With r2SCAN, we obtain for Sn4In6Pd5AgCu8 [Pm, no. 6] a formation energy per atom of -0.1 eV per atom.

With TM, we obtain for a slab model of the (001) surface of PtCaH4 (roughly 10 angstroms thick, using the ordered phase's crystallographic axes) a conduction band minimum below the vacuum level of 4.5 eV.

Calculations on Au incorporated on the Ag sublattice (Au_Ag) (next to 2 Ag, 4 Cu, 2 In and 3 Sn) in Sn2InCu2Ag3 [Pm, no. 6] (site fraction 1/12) with r²SCAN+D3(BJ)-ATM+SOC yield an average DOS within approximately ±0.4 eV of the Fermi level of 0.308 states/eV per atom.

Calculations on Cr4V3 [R3m, no. 160] with HISS yield an average DOS within approximately ±0.2 eV of the Fermi level of 0.516 states/eV per atom.